Simulation summary

* amorphous Zr78Al15Fe7: r2SCAN meta-GGA (remark: a learned potential made the glass) mass density (ρ) 6.159 g/cm^3, average coordination number Z 12.3, average nearest-neighbor bond length 3.114 Å, E_form -0.0439 eV/atom